First-principles data

gas-phase SiH3⁺ production via e⁻ + SiH3(NH2) → SiH3⁺ + NH2 + 2e⁻ by B2GP-PLYP-D3(BJ)//ωB97X-D3(BJ) (remark: not checked against measurements) => 0 K thermochemical threshold energy 12.32 eV